Simulation summary

(111)-oriented ordered Hf0.5Ti0.5Ru surface [P4/mmm], sites: 2 by RPA, on RPBE's structures => adsorption energy of CO in the RPA -1.88 eV
(0001)-oriented NiZrTe2 surface [P3m1], sites: 2 by RPA, on RPBE's structures => adsorption energy of CO in the RPA 0.10 eV
Ru3Ga [C2/m], (001) surface, sites: 2 by RPA, on RPBE's structures => adsorption energy of CO in the RPA -0.81 eV
(0001)-oriented Ti3Ga2N2 surface [P-3m1], sites: 2 by RPA, on RPBE's structures => adsorption energy of CO in the RPA 0.03 eV
CuGaGeS4 [I-4], (001) surface, sites: 1 by RPA, on RPBE's structures => adsorption energy of CO in the RPA -0.51 eV
NiAl3 [Cmcm], (130) surface, sites: 2 by RPA, on RPBE's structures => adsorption energy of CO in the RPA -1.06 eV
(111)-oriented VZn2Al surface [P4/mmm], sites: 2 by RPA, on RPBE's structures => adsorption energy of CO in the RPA -1.67 eV
(111)-oriented HfTi2Ir5 surface [Amm2], sites: 2 by RPA, on RPBE's structures => adsorption energy of CO in the RPA -2.69 eV
(10-14)-oriented MgTiN2 surface [R-3m], sites: 2 by the study of adsorption in the RPA (on RPBE's orbitals and r2SCAN+rVV10's structures) => adsorption energy of CO in the RPA -0.19 eV, energy of CO on one atom less that at its best other site, in the RPA -0.57 eV
(001)-oriented Ru3Zn surface [C2/m], sites: 2 by RPA, on RPBE's structures => adsorption energy of CO in the RPA -0.07 eV
(010)-oriented LuScMg4Rh4 surface [Cmmm], sites: 2 by RPA, on RPBE's structures => adsorption energy of CO in the RPA -0.04 eV
Mg4NbRh4Zn [Cmmm], (010) surface, sites: 2 by RPA, on RPBE's structures => adsorption energy of CO in the RPA -0.18 eV
(10-10)-oriented NiZn3 surface [P63/mmc], sites: 2 by RPA, on RPBE's structures (remark: relaxed again to a volume 8% larger than its try's) => adsorption energy of CO in the RPA -0.63 eV
(111)-oriented IrGe2 surface [Fm-3m], sites: 2 by RPA, on RPBE's structures => adsorption energy of CO in the RPA -0.94 eV
HfPt5Bi2 [I4/mmm], (001) surface, sites: 2 by RPA, on RPBE's structures => adsorption energy of CO in the RPA -0.04 eV
(110)-oriented chalcopyrite CuGaSe2 surface [I-42d], sites: 1 by the study of adsorption in the RPA (on RPBE's orbitals and r2SCAN+rVV10's structures) => adsorption energy of CO in the RPA -0.46 eV
(110)-oriented Ba2PdGe2Si surface [Pmm2], sites: 2 by RPA, on RPBE's structures => adsorption energy of CO in the RPA -0.72 eV
(001)-oriented ZrP2 surface [P4/nmm], sites: 2 by RPA, on RPBE's structures => adsorption energy of CO in the RPA -0.30 eV
(112)-oriented ThPd2Si2 surface [I4/mmm], sites: 2 by RPA, on RPBE's structures => adsorption energy of CO in the RPA -0.63 eV
ScZrRu4Al4 [Cmmm], (010) surface, sites: 2 by RPA, on RPBE's structures => adsorption energy of CO in the RPA -0.37 eV
CoNi3GaGe3 [Pmn21], (010) surface, sites: 2 by RPA, on RPBE's structures => adsorption energy of CO in the RPA -1.39 eV
(001)-oriented Ni3Al2Si3 surface [P4/nmm] by RPA, on RPBE's structures => adsorption energy of CO in the RPA -1.03 eV